α-cristobalite SiO2(101) slab with single (Q3) silanols at a coverage of 4.9 nm⁻², N atom (in C16H41N4Nb; bonded to 2 C and Nb) of reacted Nb(NtBu)(NEt2)3 (turned into C16H41N4Nb (with H2 from the slab, on O)), coverage 0.61 per nm²
functional: PBEsol ΔSCF on r2SCAN+rVV10 geometries
remark: not checked against measurements; other products may be lower
core-level N 1s binding-energy shift (relative to N bonded to 2 C and Nb in gaseous Nb(NtBu)(NEt2)3): 1.23 eV

beta-N4Si3, H–vacancy complex (H_i–Va_Si), charge -3, atom: N with 2 Si at 1.62 Å, 1.9 Å from the defect
functional: PBEsol ΔSCF on r2SCAN geometries
remark: such values missed their lab check
N 1s core-level shift relative to the same site in the perfect crystal: -3.85 eV
N 1s core-level shift with respect to the site-averaged pristine bulk value: -3.75 eV